Simulation summary

* Zr2SSeTe2 (space group Pm): HSE06+D3(BJ) computed band gap Eg 0.00 eV